First-principles data

At the HSE06 ΔSCF on r²SCAN geometries level, an O atom (neighbours In at 2.11 Å (which has 6 O), In at 2.17 Å (6 O), In at 2.17 Å (6 O)) in amorphous indium gallium oxide with an atomic In:Ga ratio of 3:1 (pristine, quenched model 4) (remark: not checked against measurements; a learned potential made the glass) shows a ΔE_B(O 1s) with respect to the pristine-film O average of -0.46 eV.
According to DFT (PBEsol), interstitial F at the (113) twin boundary in C54 TiSi2 (1.4 solute atoms per nm², with a the shortest axis and c the longest) (remark: not checked against measurements) has an E_seg at the most stable site vs. the same site type in bulk TiSi2 (negative if bound) of -2.32 eV.
According to binary-encounter-Bethe (BEB) theory on Hartree-Fock orbitals with an ωB97M-V threshold, gaseous ZnCl (name: zinc monochloride) (remark: not checked against measurements) has an ionization rate constant K_iz for Maxwellian electrons at T_e = 2 eV of 2.6e-16 m³/s, an ionization rate constant K_iz for Maxwellian electrons at T_e = 3 eV of 1.9e-15 m³/s, an ionization rate constant K_iz for Maxwellian electrons at T_e = 5 eV of 1.1e-14 m³/s and an ionization rate constant K_iz for Maxwellian electrons at T_e = 10 eV of 5.1e-14 m³/s.
At the r²SCAN+rVV10 level, MoCl5 adsorbed on a full inhibitor layer of C6H6 (bound by C6H6 → C6H5* + ½ H2; 2.7 per nm²), less one molecule per cell, on W (110), bare (slab cell with a surface area of 1.48 nm²) (remark: not checked against measurements) shows an adsorption energy for molecular (undissociated) adsorption, negative if favourable of -5.95 eV.
According to RPBE//rev-vdW-DF2, CH2OH* → CHOH* + H* on the Si-terminated tetragonal MoSi2(112) surface (remark: the barrier may be too low, as DFT didn't follow the whole path) has an activation barrier relative to the adsorbed reactant of 1.63 eV.
At the RPBE level, diffusion of the Si self-interstitial along the coincidence interface of tetragonal MoSi2(110) with N-terminated TiN(111) (4:9 surface unit cells, twist angle 0.1°, in-plane strain in TiN of 0.9% and 0.6%) (remark: the same calculation in r2SCAN missed its lab check; an idealized interface) shows a migration energy barrier in the [-111] direction of 0.70 eV, an in-plane migration barrier perpendicular to [-111] of 0.70 eV, a minimum migration barrier over directions, relative to the bulk value of 0.32 eV and a migration barrier in the easiest direction minus the bulk's, plus the segregation energy of -5.12 eV.
At the RPBE + defect scattering theory level, the N interstitial in Pd2Al3 in P-3m1, no. 164 (remark: not checked against measurements; a host atom left its site as it relaxed) shows an orientationally averaged specific residual resistivity (dilute limit) of 35.4 μΩ cm per at.%.
According to r²SCAN-D4//ωB97X-D3(BJ), the gas-phase dissociative electron attachment e⁻ + BMe2(NH3) → BMe2⁻ + NH3 (remark: not checked against measurements) has a thermochemical threshold at 0 K of 1.00 eV.
At the r²SCAN+rVV10 level, PhSH adsorbed on bare β-Mo2N(001) (coverage 0.69 × 10¹⁴ cm⁻², molecular state) (remark: the surface is metastable, as it has a lower form; at best metastable, as a reacted form is lower in r2SCAN+rVV10) shows a shortest interfacial S-Mo bond, adsorbate S to substrate Mo of 2.64 Å, a shortest interfacial C-Mo bond, adsorbate C to substrate Mo of 2.19 Å, a largest C-C bond length change, adsorbed minus free molecule of 0.106 Å, a largest Δd(S-H) on adsorption of 0.042 Å and a largest Δd(S-C) on adsorption of 0.040 Å.
According to ωB97M-V//r²SCAN+rVV10 with a CCSD(T) cluster correction, the reaction SbH3(g) → SbH2* + H* (dissociative adsorption; SbH2 goes to the Ge atom and H to the Si atom) at the two atoms of one dimer (bare Si and bare Ge) on hydrogen-passivated (2×1) reconstruction of the silicon (001) surface, outside the reaction site (lateral cell area of 2.36 nm²) (remark: r2SCAN+rVV10 missed its lab check on barriers) has an E_a from the adsorbed state of 0.44 eV, a ΔE_TS with reactants at infinite separation as reference of -0.41 eV and an energy barrier of the reverse step of 2.24 eV.
At the PBEsol at r²SCAN's lattice level, an Al–C defect pair (Al_In–C_O) in bixbyite indium(III) oxide (charge +4, C1 symmetry, local vibrational mode: the 3rd highest of 7 found about its light atoms) (remark: its lab check passed, but had no case like this; further local modes may be missing) shows a harmonic frequency of 792 1/cm.
At the PBEsol + defect scattering theory level, a substitutional Pb dopant in molybdenum in Im-3m, no. 229 shows a residual resistivity increase per at.% of defects, dilute limit of 6.75 μΩ cm per at.%.